Computed values

formula & space group & case & theory & remark & result \\
\hline
Pt₃TeSSe₄ & P3m1 & - & r2SCAN & - & near-Fermi-level density of states (DOS, window half-width ≈ 0.4 eV) 0.228 states/eV per atom \\
EuHgPb & P6₃mc & - & PBEsol+SOC & - & magnetization M 2.3 Bohr magnetons per atom \\
(001)-oriented Tl₂ZnF₄ surface & I4/mmm & film 6.9 angstroms in thickness & HISS & - & calculated minimum direct band gap 5.810 eV \\
LaRuNiGa2 & P4/nmm & (100) surface, 8.7 Å film & r2SCAN & doubtful & near-Fermi-level density of states (DOS, window half-width ≈ 0.2 eV) 0.526 states/eV per atom \\
Ga2SeTe2 & Cc & (010) surface, 7.0 Å film & LDA & - & ionization energy 4.8 eV \\
Ti₂CoNi & Amm2 & - & SevenNet-0 (machine-learned potential) & - & formation energy -0.4 eV per atom \\
CaMg3 & P63/mmc & (0001) surface, 10.6 Å film & r2SCAN & doubtful & near-Fermi-level density of states (DOS, window half-width ≈ 0.2 eV) 0.583 states/eV per atom \\
Ni₄ZnO₅ & - & (001) slab, roughly 7 Å in thickness, corresponding to a {110} face of the cubic parent & HSE06 & not the ground state & highest spin moment of any atom 1.702 Bohr magnetons \\
(100)-oriented NiTi surface & Pnma & film 10.2 angstroms in thickness & r2SCAN+rVV10 & - & near-Fermi-level density of states (DOS, window half-width ≈ 0.2 eV) 0.903 states/eV per atom \\
(100)-oriented SrMnIrP₂ surface & I4̄m2 & film 3.9 angstroms in thickness & MACE-MPA-0 (machine-learned potential) & - & surface energy 1.1 J/m^2 \\
Hf₂NbTi₂C₅ & R3̄m & - & r2SCAN & - & near-Fermi-level density of states (DOS, window half-width ≈ 0.4 eV) 0.206 states/eV per atom \\
MgPt₅Pd₂ & I4/mmm & - & PBEsol & - & formation energy -0.3 eV per atom \\
In₃Ga₃AlAs₇ & Cm & Fe_{Ga} (site 2 of 3), 1 of 9 replaced & r2SCAN+rVV10 & - & substitution energy E_sub 1.6 eV \\
Pb₄SnSSe₄ & R3m & P_{S}, 1 of 4 replaced & LDA & doubtful & substitution energy E_sub 1.4 eV \\
CaLa₂Pt₂ & P4/mbm & Ptᵢ⁰, vs. pure elements, 30 atoms/cell & MACE-MPA-0 (machine-learned potential) & - & formation energy E_f -0.4 eV \\
Fe₂Pt₃Ni₃ & I4₁22 & V_{Ni}⁰ (next to 4 Fe, 4 Ni and 4 Pt), 32-atom simulation cell & HSE06 & - & near-Fermi-level density of states (DOS, window half-width ≈ 0.4 eV) 0.236 states/eV per atom; spin polarization around the Fermi energy -22.15 %; total spin moment ms of the cell 43.93 Bohr magnetons; highest spin moment of any atom 3.662 Bohr magnetons \\
Sc2AsSb & P4/mmm & - & PBEsol & - & formation energy -1.1 eV per atom \\
CsYbS₂ & P6₃/mmc & Br_{S}, 1 of 16 replaced & HSE06 & - & substitution energy E_sub -2.0 eV \\
(100)-oriented YPt₅Al₂ surface & I4/mmm & film 10.2 angstroms in thickness & optB88-vdW & - & near-Fermi-level density of states (DOS, window half-width ≈ 0.2 eV) 0.411 states/eV per atom \\
SrMgZnGa₂ & I4̄m2 & Al_{Ga}, with 25% aluminum & TASK & - & near-Fermi-level density of states (DOS, window half-width ≈ 0.4 eV) 0.372 states/eV per atom \\
TiRu₄Si₃ & Pmmm & - & r2SCAN & - & cell parameter a 2.971 Å; lattice parameter b 4.165 Å; c 8.309 Å; density 8.664 g/cc; mean nearest-neighbour (NN) spacing 2.533 Å; average nearest-neighbor distance around Si (CN = 8) 2.547 Å \\
Au₄In₂Sb & R3̄m & - & WC & - & near-Fermi-level density of states (DOS, window half-width ≈ 0.2 eV) 0.396 states/eV per atom \\
Sr₃Au₄Al₂ & C2/m & Pt_{Au} (3-fold site), 1 of 12 replaced & PBEsol & - & near-Fermi-level density of states (DOS, window half-width ≈ 0.4 eV) 0.554 states/eV per atom \\
Mg2Ga2Al3 & C2/m & (001) surface, 13.3 Å film & PET-MAD-S 1.6 (machine-learned potential) & - & surface energy 0.7 J/m^2 \\